First-principles data

| Compound | Case | Functional | Remark | Result |
|---|---|---|---|---|
| amorphous InGaZnO4 (cooled at 3 K/ps) | Zn atom (bonded to 3 O and 1 H; to 4 O without the defect; 1.72 Å from the defect) at an O vacancy holding one H (charge +1; as H on metal; the missing O was bonded to 2 Ga and 1 Zn; nearest metals Ga at 1.7 Å, Zn at 1.8 Å, Ga at 2.1 Å, Zn at 3.6 Å and In at 3.6 Å) | r²SCAN | such values missed their lab check; a learned potential made the glass; includes a lasting rearrangement of the glass | quadrupole coupling C_Q of ⁶⁷Zn 24.0 MHz; field-gradient asymmetry η 0.54 |
| gas-phase reaction SiCl4(py) → SiCl4 + pyridine | py: pyridine | ωB97M(2)//PBE0-D3(BJ) | not checked against measurements; a ligand is only loosely held | bond dissociation enthalpy at 298 K 12.6 kJ/mol |
| amorphous In2O3 | 72 In atoms, defect-free, quenched sample 3 | r²SCAN with semicore states | such values missed their lab check, which had only other elements; a learned potential made the glass | mean size of the quadrupole coupling C_Q of ¹¹⁵In (over all) 214 MHz; mean size of the quadrupole coupling C_Q of ¹¹⁵In (over the 3 bonded to 4 O) 259 MHz; mean size of the quadrupole coupling C_Q of ¹¹⁵In (over the 33 bonded to 5 O) 215 MHz; mean size of the quadrupole coupling C_Q of ¹¹⁵In (over the 36 bonded to 6 O) 209 MHz |
| polar o-phase (Pca21) Hf0.5Zr0.5O2 (001) film with 3 layers of metal ions and vacuum on both sides | polar along c, Hf and Zr ordered in alternate layers, positive face carrying 1 extra OH⁻ and negative face 1 extra H⁺ per 26 Å² | r²SCAN+rVV10 | not checked against measurements | mean cation Bader charge in cation layer 1 (counted from the polarization's positive face) 2.63 e; mean cation Bader charge in cation layer 2 (counted from the polarization's positive face) 2.67 e; mean cation Bader charge in cation layer 3 (counted from the polarization's positive face) 2.63 e |